Computed values

Crystal & Space group & Case & Theory & Remark & Smallest-magnitude principal value of the ¹⁷O hyperfine tensor [MHz] & ¹⁷O HFC principal value Aii (second largest in magnitude) [MHz] & Largest-magnitude principal value of the ¹⁷O hyperfine tensor [MHz] & Core spin-polarisation contribution to A_iso(¹⁷O) [MHz] \\
\hline
alpha-quartz silicon(IV) oxide & P3_221 & nearest-neighbor Cu_i–B_Si pair, charge -1, spin 1/2, about C2 symmetry, nucleus: O with 2 Si at 1.59 to 1.65 Å, 3.57 Å from the atom with the most spin, mean of 2 alike & HSE06 & this charge is never the stable one & -8.91 & -9.04 & -14.4 & 1.05 \\
α-aluminium oxide & - & Zn_Al, charge 0, spin 1/2, about C1 symmetry, nucleus: O with 3 Al at 1.83 to 1.94 Å and 1 Zn at 2.12 Å, 2.6 Å from the atom with the most spin & HSE06 & - & 5.98 & 6.25 & -14.2 & 5.36 \\
monoclinic zirconium oxide & P2_1/c & C_O, charge -1, spin 1/2, on the O site with 4 Zr at a mean 2.21 Å, about C1 symmetry, nucleus: O with 4 Zr at 2.14 to 2.32 Å, 2.69 Å from the atom with the most spin & HSE06 & this charge is never the stable one & -11.6 & -11.8 & -27.5 & 4.00 \\
monoclinic hafnium dioxide & P2_1/c & V_O, charge +1, spin 1/2, on the O site with 3 Hf at a mean 2.08 Å, about C1 symmetry, nucleus: O with 4 Hf at 2.11 to 2.31 Å, 4.41 Å from the atom with the most spin & HSE06 & - & -8.53 & -8.76 & -21.6 & 2.74 \\